Computed values

At the PET-OMAD-S (machine-learned potential) level, ordered TlGaSe0.5Te0.25S1.25 (Pm) (remark: doubtful: the cell and its end members may not have kept one structure) shows a ΔE_mix vs. Pma2 Tl2Ga2SeTe3 and Pma2 Tl2Ga2SeS3 of 8.666 meV per atom. According to HSE, ordered TlGaSe0.5Te0.5S (Pma2) (remark: doubtful: it includes the strain energy of another functional's geometry) has a ΔE_mix vs. Pma2 Tl2Ga2SeTe3 and Pma2 Tl2Ga2SeS3 of 13.07 meV per atom.